Computed values

substrate-free ZrO2 film 6 cation layers thick, cut parallel to the (100) plane of the antipolar Pbca crystal, hkl in the 10.1 × 5.3 × 5.1 Å cell setting, NH-for-O substitution at 1 per 27 Å² on each face by r2SCAN+rVV10 (remark: not checked against measurements; the bare film is only metastable; sensitive to the arrangement of H) -> ionisation energy change ΔIE from the bare film (bulk band-edge reference, two-face average) -0.84 eV